Task: estimate the r2SCAN result for a Ga atom (bonded to 4 O at 1.80 to 1.89 Å) (the lower in coupling of 2 such) in a-InGaZnO4 (low density, 5.53 g/cc) (quenched, defect-free, sample ID 5) (remark: such values missed their lab check; a learned potential made the glass).
Answer: ⁷¹Ga quadrupole coupling C_Q (eQV_zz/h) 20.8 MHz and EFG asymmetry parameter η 0.22